Computed values

gas-phase reaction MoOCl4 + HF → MoOFCl3 + HCl by PBE0-D3(BJ) (remark: not checked against measurements) -> enthalpy of reaction at 298 K -5.7 kJ mol⁻¹, reaction entropy change at 298 K, 1 bar 13 J/(mol K)